Computed values

Task: estimate the r²SCAN result for cubic NbFeSb (space group F-43m).
Answer: volume 17 Å³/atom

Task: estimate the HSE06 result for monoclinic CaAlSnN<sub>3</sub> (space group Cc).
Answer: computed band gap with spin-orbit coupling 3.21 eV and energy above competing phases 13 meV/atom

Q: What does r²SCAN give for the (102) surface of AgHg2GaSe4 (space group I-4)?
A: The surface energy is 0.3 J/m2.

Q: What does r²SCAN give for cubic Na<sub>3</sub>Pd<sub>12</sub>Ag (space group Im-3m)?
A: The density is 9.68 g/cm³, the energy above competing phases is 95 meV/atom, the cohesive energy is 3.47 eV/atom and the states at Fermi level is 1.02 per eV per atom.

Q: What does r²SCAN+rVV10 give for RbLi11TaSb3S16 (space group P-1)?
A: The energy of formation is -1.1 eV/atom.

Task: estimate the PBEsol result for orthorhombic LaYO<sub>2</sub> (space group Pnma).
Answer: density 5.07 g/cm³, energy above competing phases 134 meV/atom and states at Fermi level 0.16 per eV per atom

Q: What does r²SCAN give for interstitial H (H<sub>i</sub>) in cubic La<sub>6</sub>Pd<sub>16</sub>Al<sub>7</sub> (space group Fm-3m)?
A: The binding energy of one added H atom is 1.27 eV, the volume that one added H atom takes up is -0.7 Å³ and the change of the cell's net moment with one H atom added is -1.05 μB.

Q: What does PET-MAD, on structures that it relaxed and DFT didn't give for the (001) surface of La4ON (space group P4/nmm) (remark: on the LaO side of (001), N next to La, H to La and O)?
A: The barrier to splitting gaseous NH3 by a learned potential, which relaxed the structures is 0.29 eV, the barrier to splitting adsorbed NH3 by a learned potential, which relaxed the structures is 0.84 eV and the transition-state energy for splitting NH3 by a learned potential, which relaxed the structures is 0.29 eV.

Q: What does r²SCAN give for the (10-14) surface of Zn2AuInS4 (space group R-3m)?
A: The surface energy is 0.5 J/m2.

Q: What does r²SCAN give for triclinic CaBi<sub>7</sub>V<sub>8</sub>O<sub>32</sub> (space group P1) (no spin)?
A: The energy of formation is -2.2 eV/atom.

Q: What does r²SCAN give for triclinic Sr<sub>4</sub>Ce<sub>4</sub>O<sub>11</sub>(O<sub>2</sub>) (space group P1)?
A: The shear modulus is 53 GPa and the Young's modulus is 138 GPa.

Q: What does r²SCAN+rVV10 give for Nb2O8RbTa (space group Cmcm, No. 63)?
A: The energy of formation is -2.9 eV/atom.

Task: estimate the r²SCAN result for the (101) surface of tetragonal LaRuOsSi<sub>2</sub> (space group P4/nmm).
Answer: work function 3.3 eV

Q: What does r²SCAN give for ThCu4Zn (space group P63mc)?
A: The density is 9.89 g/cm³, the cohesive energy is 4.00 eV/atom and the states at Fermi level is 0.111 per eV per atom.

Q: What does r²SCAN+rVV10 give for monoclinic In<sub>6</sub>As<sub>2</sub>Se<sub>5</sub>S (space group Pm)?
A: The energy of formation is -0.5 eV/atom.

Task: estimate the r²SCAN+rVV10, averaged at 300 K result for tetragonal HoAsO<sub>4</sub> (space group I4<sub>1</sub>/amd).
Answer: mean hole mass 2.96 mₑ

Q: What does r²SCAN give for cubic Ni<sub>21</sub>Ga<sub>2</sub>B<sub>6</sub> (space group Fm-3m) (elements: metals)?
A: The energy of the cheapest swap of two unlike atoms is 0.92 eV.

Task: estimate the OFR2 result for Fe2CoRu (space group Fm-3m).
Answer: largest atomic moment 2.99 μB, magnetisation 2.10 T, size of the spin polarisation at Fermi level 15 % and lead of parallel spins over the best other order 74 meV per magnetic atom

Q: What does r²SCAN give for HfIn (space group Cmcm)?
A: The net moment is 0.0 μB/atom.

Task: estimate the r²SCAN result for the (01-11) surface of trigonal MgPt<sub>2</sub>Ga<sub>2</sub> (space group P-3m1) (remark: on (01−11), next to Pt).
Answer: energy of H2's fragments side by side in r2SCAN -0.33 eV

Q: What does r²SCAN+U give for monoclinic Ba<sub>2</sub>Bi<sub>2</sub>O<sub>5</sub> (space group P2<sub>1</sub>/m)?
A: The net moment is 0.0 μB/atom.

Task: estimate the r²SCAN result for cubic KBa<sub>7</sub>Sc<sub>4</sub>Nb<sub>4</sub>O<sub>24</sub> (space group P-43m).
Answer: volume 14 Å³/atom

Task: estimate the r²SCAN+rVV10 result for tetragonal MgIn<sub>2</sub>SeS<sub>3</sub> (space group P4<sub>1</sub>).
Answer: binding energy of a hydrogen-like donor 13.0 meV, orbital radius of a hydrogen-like donor 42.6 Å and static permittivity that screens a point charge 12.9

Task: estimate the r²SCAN result for the (310) surface of tetragonal Sc<sub>2</sub>Os (space group I4/mcm).
Answer: work function 3.2 eV